Co3Fe2Mn (space group P4/mmm, #123), +2.4% biaxial strain in (110), no Poisson relaxation / TM / net moment: 2.33 μB per atom
Pt2OsV (space group P4/mmm, #123) / optB88-vdW / net moment: 0.07 μB per atom